zinc blende AlAs, O(As) center, spin magnetic moments of 0 and 1 μB in charge states +1 and 0, respectively by DD-r²SCAN → mass-weighted atomic displacement between the relaxed +1 and 0 charge states 2.89 amu^½ Å, ΔR_max between charge states +1 and 0 0.50 angstrom
cubic CaF2, La(Ca) center, spin magnetic moments of 0 and 1 μB in charge states -1 and -2, respectively by DFT-HSE06 → mass-weighted atomic displacement between the relaxed -1 and -2 charge states 1.82 amu^½ Å, ΔR_max between charge states -1 and -2 0.12 angstrom
BN [F-43m], C(N) center, spin magnetic moments of 0 and 1 μB in charge states +1 and 0, respectively by DD-r²SCAN → mass-weighted atomic displacement between the relaxed +1 and 0 charge states 0.95 amu^½ Å, ΔR_max between charge states +1 and 0 0.20 angstrom
Mo substituting for Al near the interface of amorphous Al2O3 on single-layer MoS2, d = 2.0 Å from interface 1 into a-Al2O3, local coordination 4 × O by HSE06+D3(BJ) (remark: one site in one model; the glass itself may hold the carrier; includes a wider rearrangement of the stack; the defect moves or rebonds away from this site; not converged with the cell's size; an unsure charge correction; this method missed its lab check; includes rebonding) → ΔQ between the relaxed geometries of charge states +3 and +2 15.6 amu^½ Å
alpha-quartz SiO2, S(O)-H(i) associate, total magnetization (μB): 0 for q = +1, 1 for q = 0, metastable minimum for q = 0 by DFT-r2SCAN (remark: one charge is never the lowest (negative U)) → mass-weighted atomic displacement between the relaxed +1 and 0 charge states 2.42 amu^½ Å, ΔR_max between charge states +1 and 0 1.39 angstrom
wurtzite GaN, P(N)-F(i) associate, total magnetization (μB): 0 for q = +3, 1 for q = +2, metastable minimum for q = +3 by DFT-HSE06 (remark: it has rearranged away from the named sites; one charge is never the lowest (negative U)) → mass-weighted atomic displacement between the relaxed +3 and +2 charge states 2.84 amu^½ Å, ΔR_max between charge states +3 and +2 0.20 angstrom
monoclinic HfO2 [P21/c], Ta(Hf)-H(i) associate, total magnetization (μB): 0 for q = +2, 1 for q = +1, metastable minimum for q = +1 by DFT-HSE06 (remark: one charge is never the lowest (negative U); the pair isn't bound at some charges) → mass-weighted atomic displacement between the relaxed +2 and +1 charge states 1.31 amu^½ Å, ΔR_max between charge states +2 and +1 0.12 angstrom
zinc blende ZnSe [F-43m], As(Se) center, spin magnetic moments of 0 and 1 μB in charge states +1 and 0, respectively by DFT-r2SCAN (remark: one charge would lose its carrier to a band) → mass-weighted atomic displacement between the relaxed +1 and 0 charge states 12.96 amu^½ Å, ΔR_max between charge states +1 and 0 0.75 angstrom